Computed values

LaInOSe<sub>2</sub>(110) surface [No. 39] (10.6 Å slab) was studied in r²SCAN, where its surface formation energy equals 0.59 J/m^2. Hf<sub>5</sub>Ga(010) surface [No. 65] (13.1 Å slab) was studied in SCAN+rVV10 (remark: doubtful: it includes the strain energy of another functional's geometry), where its surface formation energy equals 2.22 J/m^2. Zr<sub>4</sub>C<sub>3</sub>P(11-20) surface [No. 166] (8.4 Å slab) was studied in MACE-MPA-0 (machine-learned potential), where its surface formation energy equals 2.50 J/m^2. Within r2SCAN+D3(BJ), the (100) surface of ScAgSe2 [P212121] (9.9 Å film) (remark: doubtful: it includes the strain energy of another functional's geometry) is found to have a surface formation energy of 0.76 J/m^2. Within r2SCAN+rVV10, RuIn<sub>3</sub>(100) surface [No. 136] (10.5 Å slab) (remark: doubtful: it includes the strain energy of another functional's geometry) is found to have a surface formation energy of 1.73 J/m^2. Nb<sub>2</sub>MoNi(110) surface [No. 123] (9.1 Å slab) was studied in MACE-MPA-0 (machine-learned potential), where its surface formation energy equals 2.07 J/m^2. The (110) surface of Cs2RbFeF6 [Fm-3m] (9.7 Å film) was studied in r2SCAN+rVV10, where its surface formation energy equals 0.44 J/m^2. BaPt<sub>2</sub>GeBi(010) surface [No. 11] (4.7 Å slab) was studied in r²SCAN, where its surface formation energy equals 0.59 J/m^2. Within PET-OMat-S (machine-learned potential), the (110) surface of TaCu5 [P4/mmm] (3.8 Å film) is found to have a surface formation energy of 1.73 J/m^2. Within LDA, the (010) surface of FeAsTe [P21/c] (12.1 Å film) (remark: doubtful: it includes the strain energy of another functional's geometry) is found to have a surface formation energy of 1.49 J/m^2. CaBi(110) surface [No. 123] (5.2 Å slab) was studied in BEEF-vdW, where its surface formation energy equals 0.54 J/m^2. Within r²SCAN, zirconium germanate(110) surface [No. 141] (7.1 Å slab) is found to have a surface formation energy of 1.28 J/m^2. L12 Pt<sub>3</sub>Ag(311) surface [No. 221] (7.1 Å slab) was studied in PET-OMat-S (machine-learned potential), where its surface formation energy equals 1.61 J/m^2. Within HSEsol, Hf<sub>6</sub>CoPd<sub>2</sub>(010) surface [No. 38] (13.7 Å slab) (remark: doubtful: it includes the strain energy of another functional's geometry) is found to have a surface formation energy of 1.63 J/m^2. Within r²SCAN, Ca<sub>3</sub>Ag<sub>2</sub>Zn(110) surface [No. 123] (5.1 Å slab) is found to have a surface formation energy of 0.63 J/m^2. La<sub>4</sub>YSe<sub>5</sub>(110) surface [No. 139] (6.0 Å slab) was studied in r²SCAN, where its surface formation energy equals 0.49 J/m^2.